Formula	Space group	Method	Remark	Highest Γ-point phonon frequency [1/cm]
tetragonal CaIr2SiGe	I4mm, #107	HSE06	without LO-TO splitting	410
trigonal Ga2AlPAs2	P3m1, #156	PET-OMat-S (machine-learned potential)	without LO-TO splitting	396